{"formula": "O6 Rb2 Sn1 Te1", "sg": "P-31c", "xc": "r2SCAN+rVV10", "total magnetic moment per atom [μB per atom]": 0.00}
{"formula": "PrCuBi2", "sg": "P4/nmm", "xc": "r2SCAN meta-GGA", "remark": "4f moments left out", "total magnetic moment per atom [μB per atom]": 0.00}
{"formula": "BeBO2F", "sg": "P21", "xc": "DFT (PBE)", "total magnetic moment per atom [μB per atom]": 0.00}
{"formula": "Fe4 Pd2 Y1", "sg": "P42/mnm", "xc": "r2SCAN meta-GGA", "total magnetic moment per atom [μB per atom]": 1.73}
{"formula": "Ga3 Mn1 O6", "sg": "P-1", "xc": "DFT (PBE)", "total magnetic moment per atom [μB per atom]": 0.40}
{"formula": "I3 Sn1", "sg": "R3", "xc": "r2SCAN+rVV10", "total magnetic moment per atom [μB per atom]": 0.00}
{"formula": "B1 Li1 O6 Si2", "sg": "P1", "xc": "DFT (PBEsol)", "total magnetic moment per atom [μB per atom]": 0.00}
{"formula": "KAlF4", "sg": "P4/mmm", "xc": "r2SCAN meta-GGA", "total magnetic moment per atom [μB per atom]": 0.00}
{"formula": "NiMn(HF2)2F2", "sg": "P21/c", "xc": "r2SCAN+U", "total magnetic moment per atom [μB per atom]": 0.30}
{"formula": "Pt6 Rb7 Sb4", "sg": "R-3m", "xc": "r2SCAN meta-GGA", "total magnetic moment per atom [μB per atom]": 0.00}
{"formula": "Hg1 Ho3", "sg": "P63/mmc", "xc": "r2SCAN meta-GGA", "remark": "4f moments left out; the magnetic order is undecided", "total magnetic moment per atom [μB per atom]": 0.24}
{"formula": "Br1 La2 S5 Sb1", "sg": "Pnma", "xc": "r2SCAN meta-GGA", "total magnetic moment per atom [μB per atom]": 0.00}